DFT results

At the rSCAN level, Te substituting for Cl in Cs2ReCl6 (Fm-3m) (1 in 24) shows a computed largest energy gap near the Fermi level of 0.891 eV and a computed HOMO-LUMO gap of 0.000 eV.
At the PBE+D2 level, a neutral C-on-Si antisite (site 2 of 4) in TiSiC2 (P3m1) (48-atom cell, from the pure elements) (remark: doubtful: it includes the strain energy of another functional's geometry) shows a formation energy of 4.41 eV.
According to PBE, the (001) surface of Na3AsS4 (P-421c) (14.4 Å film) has a VBM depth below vacuum of 5.94 eV.
According to MACE-MPA-0 (machine-learned potential), a Mg-for-Ag substitution in CoAg (R-3m) (1 in 16) has a substitution energy E_sub of -0.94 eV.
According to LDA, the (11-20) surface of Ni2AuAlSb2 (R3m) (6.2 Å film) (remark: doubtful) has a density of states within about 0.2 eV of the Fermi energy of 0.642 states/eV per atom.
At the PBE level, a neutral Li vacancy in rhombohedral LiNbO3 (R3c) (40-atom cell) shows a total spin magnetic moment of the cell of 1 μB and a maximum local spin moment of 0.094 μB.
At the HSE06@PBE level, the (010) surface of HfZrO4 (Pmmn) (7.1 Å film) shows a computed E_g (direct) of 5.472 eV.
According to PBEsol+D3(BJ), ZnCdTe2 (P-4m2) has a ΔE_mix vs. F-43m ZnTe and F-43m CdTe of 6.675 meV atom⁻¹.
At the LDA level, a (010)-oriented TiGeSi surface (Fdd2) (10.7 Å film) shows a surface formation energy of 2.05 J m⁻².
At the LDA level, WSnTe4 (Imma) shows a density of states within about 0.4 eV of the Fermi energy of 0.573 states/eV per atom.
At the PBEsol level, a (10-10)-oriented HfFeGe surface (P-62m) (5.6 Å film) shows a mean nearest-neighbor separation of 2.508 angstrom, a film thickness measured between the outermost atomic centers of 4.411 angstrom and a shortest interatomic contact of 2.384 angstrom.
According to PBEsol, a neutral Si vacancy (site 2 of 4) in CSi4 (C2/m) (30-atom cell, Si-rich) has a formation energy of 0.77 eV.